First-principles data

Compound & Symmetry & System & Functional & Remark & Result \\
\hline
Sr2CAs2BrI & Cm & - & r²SCAN & - & lowest zone-centre optic mode frequency (negative when imaginary) 36.43 1/cm; orientationally averaged electronic relative permittivity ε$_r$,∞ 5.019; isotropically averaged refractive index n(λ → ∞) 2.240 \\
Mg6InSn & P4/mmm & - & LDA & - & atomic volume 22.0 Å^3/atom \\
VGeSb & I4mm, tetragonal & - & HSE & - & electronic density of states near the Fermi level (within about 0.2 eV) 0.181 states/eV per atom; mean Fermi velocity ⟨v$_F$⟩ 3.286 10⁵ m/s; isotropic shear modulus μ (Hill approximation) 103.4 GPa; Young's modulus (Voigt–Reuss–Hill average) 244.0 GPa; C$_{11}$ 260.6 GPa; C$_{12}$ 64.34 GPa \\
Al$_5$Ru & Pmmm, orthorhombic & - & r²SCAN & - & electronic density of states near the Fermi level (within about 0.2 eV) 0.372 states/eV per atom; direction-averaged Drude plasma frequency 6.748 eV; directionally averaged resistivity–mean free path product 10.19 10⁻¹⁶ Ω m² \\
GaAl6BN8 & P-4m2 & - & r²SCAN & - & ΔH$_f$ -1.39 eV/atom \\
RuIrGa2 & P4/mmm & - & GGA-PBEsol & - & atomic volume 13.5 Å^3/atom \\
PdPtS$_4$ & P2$_1$/c, monoclinic & at the lattice parameters of PtPdSe$_4$ & r²SCAN+rVV10 & without LO-TO splitting & top zone-centre optical mode 404 1/cm \\
Cd$_4$SnSe$_5$ & I$\bar{4}$, tetragonal & - & r²SCAN & doubtful & harmonic average of the effective mass of holes over crystal directions 5.679 m_0 \\
GeSi3 & R3m & - & BLYP & - & atomic volume 22.2 Å^3/atom \\
epsilon-SnCu$_3$ & Pmmn, orthorhombic & - & PET-OMAD-S (machine-learned potential) & - & lowest zone-centre optic mode frequency (negative when imaginary) 40.11 1/cm \\
Nb3V2Cr & Cmmm & +1.2% biaxial strain in the (001) plane & PET-MAD-S 1.6 (machine-learned potential) & - & atomic volume 15.7 Å^3/atom \\
Ga$_3$YO$_6$ & R3, rhombohedral & - & HSE & - & calculated energy band gap 4.68 eV \\
YAlO3 & R-3c & - & r²SCAN & - & lowest zone-centre optic mode frequency (negative when imaginary) 39.99 1/cm \\
MgCaSrSe$_3$ & C2/c, monoclinic & - & PET-OMat-S (machine-learned potential) & - & atomic volume 26.3 Å^3/atom \\
Sn$_2$CdPbSe$_4$ & P2/m, monoclinic & (001)-plane biaxial strain: +1.6%, cell clamped out of plane & r²SCAN & without LO-TO splitting & top zone-centre optical mode 148 1/cm \\
Ag2HgGeTe4 & I-4 & -0.75% biaxial strain in the (001) plane & B1WC & - & calculated lowest direct band-gap energy E$_{dir}$ 0.500 eV \\